Simulation summary

MnO2 (space group Pa-3), no spin by DFT-PBEsol (remark: doubtful) => electronic DOS in a window of about ±0.4 eV centered on the Fermi energy 1.123 states/eV per atom
trigonal Nb4S5Se3 (space group P3m1, no. 156), +2% biaxial strain in the (0001) plane by GFN1-xTB (tight binding) => electronic DOS in a window of about ±0.4 eV centered on the Fermi energy 1.048 states/eV per atom, E(ε) − E(0) 4.981 meV/atom, avg. in-plane stress (+ = tension) 2.013 GPa